vdW-DF-C09 predicts that a (001) thin film of Fe2Pt2V (about 8 Å thick ({110} on the underlying tetragonal axes), with Pd for the outermost Pt) (remark: doubtful) has a near-Fermi-level density of states (DOS, window half-width ≈ 0.2 eV) of 0.989 states/eV per atom, a spin polarisation near the Fermi level of -38.32 % and a largest atomic spin magnetic moment of 2.721 μB. r2SCAN+SOC gives Mg4Pt5Y (No. 123) a near-Fermi-level density of states (DOS, window half-width ≈ 0.2 eV) of 0.259 states/eV per atom. r2SCAN predicts that a (100) slab of BRu (No. 71) (7.2 Å film) has a near-Fermi-level density of states (DOS, window half-width ≈ 0.2 eV) of 0.581 states/eV per atom. EV93 predicts that the (110) surface of CrIr5 (P4/mmm) (7.6 Å film) has a near-Fermi-level density of states (DOS, window half-width ≈ 0.2 eV) of 1.433 states/eV per atom, a spin polarisation near the Fermi level of 8.35 % and a largest atomic spin magnetic moment of 2.872 μB. HISS gives a (110) slab of BiTaTi2 (No. 123) (12.3 Å film) a near-Fermi-level density of states (DOS, window half-width ≈ 0.2 eV) of 0.424 states/eV per atom. HSE06 predicts that a (11-20) slab of CoNi2Si4Ti2 (No. 156) (3.8 Å film) has a near-Fermi-level density of states (DOS, window half-width ≈ 0.2 eV) of 0.415 states/eV per atom. r2SCAN+SOC gives PdZrAs2 (P4/nmm) a near-Fermi-level density of states (DOS, window half-width ≈ 0.2 eV) of 0.561 states/eV per atom. r2SCAN predicts that the (110) surface of Ta5W4Mo (P4/mmm) (9.1 Å film) (remark: doubtful) has a near-Fermi-level density of states (DOS, window half-width ≈ 0.2 eV) of 0.714 states/eV per atom. LDA predicts that a (0001) thin film of Ir3Rh (about 11 Å thick, with Zn for the outermost Ir) (remark: doubtful) has a near-Fermi-level density of states (DOS, window half-width ≈ 0.2 eV) of 0.934 states/eV per atom. PBEsol gives a (10-11) slab of Ag6Pt7 (No. 166) (13.5 Å film) a near-Fermi-level density of states (DOS, window half-width ≈ 0.2 eV) of 0.581 states/eV per atom. HSE06 gives a (001) slab of Ag2Au6Zn3 (No. 12) (10.3 Å film) a near-Fermi-level density of states (DOS, window half-width ≈ 0.2 eV) of 0.234 states/eV per atom. HSE06 gives a (10-10) thin film of CHfNbSn (about 8 Å thick, with Ge for the outermost Sn) a near-Fermi-level density of states (DOS, window half-width ≈ 0.2 eV) of 0.457 states/eV per atom.